Computed values

## InSbSi2Te6 [P312], temperature: 300
Boltzmann equation in PET-MAD, on a structure that the potential relaxed and DFT didn't results
κ_C/(κ_P + κ_C) at 300 K (phonon BTE, ML potential): 4.29 %
fractional four-phonon scattering rate Γ_4/Γ_tot of heat-carrying phonons at 300 K from the Boltzmann transport equation (BTE) using an ML interatomic potential: 4.4 %
κ-weighted median phonon MFP (MLIP, BTE, 300 K): 54.5 nm
phonon thermal conductivity along a at 300 K from the BTE with MLIP force constants: 2.74 W/(m K)
lattice thermal conductivity along the b axis at 300 K from the Boltzmann transport equation with a machine-learning potential: 2.74 W/(m K)
phonon thermal conductivity along the c axis at 300 K from the BTE with an ML potential: 0.67 W/(m K)

## Sc16Mg16Al32F [No. 69], spin polarisation off
r2SCAN results
density ρ: 2.75 g/cm^3
E_coh per atom: 3.59 eV atom⁻¹
DOS at the Fermi level: 0.297 per eV per atom

## La3Al4Si6 [No. 164]
r2SCAN results
formation energy per atom: -0.52 eV atom⁻¹

## ordered CaZr0.25Ti0.75SiO5 [No. 2]
r2SCAN results
magnetic moment per atom: 0.00 μB per atom

## Na2ZnO2 [No. 14]
r2SCAN results
mean atomic volume: 13.1 A^3/atom

## Mg2TiSn(SO4)6 [R3]
r2SCANh results
calculated bandgap: 3.93 eV

## Sc4CoNi2 [R-3m], (0001) surface
r2SCAN results
work function φ: 2.73 eV

## HfZnAl [No. 74]
r2SCAN results
mean atomic volume: 16.5 A^3/atom

## imiterite (Ag2HgS2) [No. 14]
r2SCAN results
ε_elec from r2SCAN: 9.02

## α-ZrSi [No. 62], (001) face
RPBE results
RPBE ΔE_ads(*H): -0.11 eV
RPBE ΔE_ads(*N): -0.98 eV
ΔE_H* − ΔE_N* (RPBE): 0.87 eV

## rock-salt ScAs [Fm-3m]
r2SCAN+rVV10 results
modulus of elasticity in shear: 63 GPa
tensile modulus: 154 GPa

## HfNbTe4 [No. 164]
r2SCAN+rVV10 results
density ρ: 7.50 g/cm^3
E_hull (compound itself excluded from the hull): 41 meV atom⁻¹
E_coh per atom: 4.63 eV atom⁻¹
DOS at the Fermi level: 0.38 per eV per atom

## Rb2NbF6 [No. 164]
HSE06 results
calculated minimum vertical gap between the valence and conduction bands: 2.44 eV
calculated E_g^SOC: 2.37 eV

## Sc11Cu4In9 [No. 65]
r2SCAN results
mean atomic volume: 20.5 A^3/atom

## Zr3NiGa3 [No. 12], (20-1) face, spin polarisation off
r2SCAN results
work function φ: 3.48 eV

## L21 GdPd2In
r2SCAN, harmonic results
lowest optical phonon frequency ω_opt(Γ) in r2SCAN (< 0 if imaginary): 68 cm-1
ω_max(Γ) (r2SCAN, no LO-TO splitting): 137 cm-1
lowest cell-doubling phonon frequency (r2SCAN, negative if imaginary): 30 cm-1
most negative vibrational frequency with the r2SCAN meta-GGA (0 if all frequencies are real): 0 cm-1
maximum phonon frequency (r2SCAN): 150 cm-1
phonon DOS centroid (r2SCAN): 91 cm-1